DFT results

With PET-OMat-S (machine-learned potential), we obtain for trigonal Pt2Ga2Sn (space group P-3m1, no. 164) a formation energy of -0.46 eV/atom. Calculations on Hf3Ta2WN6 (space group P3m1) with DFT-r2SCAN yield a formation energy of -1.37 eV/atom. With DFT-PBEsol, we obtain for monoclinic Zr8Ir5RhPd2 (space group Cm, no. 8) a formation energy of -0.82 eV/atom. With DFT-r2SCAN, we obtain for orthorhombic Cu2CdSiSe2Te2 (space group Fmm2, no. 42) a formation energy of -0.34 eV/atom. Calculations on tetragonal PbPtO4 (space group I4_1md, no. 109) with SCAN (remark: doubtful: it includes the strain energy of another functional's geometry) yield a formation energy of -0.83 eV/atom. With r²SCAN+D3(BJ), we obtain for rhombohedral NbSn2S6 (space group R-3, no. 148) a formation energy of -0.75 eV/atom. With DFT-HSE06, we obtain for tetragonal AlAsS4 (space group I-4, no. 82) a formation energy of -0.50 eV/atom. Calculations on rhombohedral Ge3SeS5 (space group R3, no. 146) with HSE06+D3(BJ) (remark: doubtful: it includes the strain energy of another functional's geometry) yield a formation energy of -0.35 eV/atom. Calculations on monoclinic Sr2RuFeSe6 (space group C2/m, no. 12) with DFT-r2SCAN (remark: not the ground state; doubtful: it includes the strain energy of another functional's geometry) yield a formation energy of -0.87 eV/atom. Calculations on Co5Al (space group Amm2) (spins ferromagnetic) with DFT-PBEsol yield a formation energy of -0.10 eV/atom. Calculations on cubic MgMnCoPt (space group F-43m, no. 216) with MACE-MPA-0 (machine-learned potential) yield a formation energy of -0.28 eV/atom. With DFT-PBEsol, we obtain for hexagonal HfPtGe (space group P6_3mc, no. 186) a formation energy of -0.94 eV/atom. With DFT-r2SCAN, we obtain for tetragonal AuZn2Ge (space group P4/mmm, no. 123) a formation energy of 0.07 eV/atom. Calculations on orthorhombic Hf3Co4Ge4 (space group Immm, no. 71) with PET-OMat-S (machine-learned potential) yield a formation energy of -0.60 eV/atom. With DFT-r2SCAN, we obtain for tetragonal Pd2C (space group I4/mcm, no. 140) (remark: doubtful) a formation energy of 0.85 eV/atom. With r²SCAN+rVV10, we obtain for monoclinic ordered Zn0.5Hg0.5Se (space group P2_1/m, no. 11) a formation energy of -0.42 eV/atom.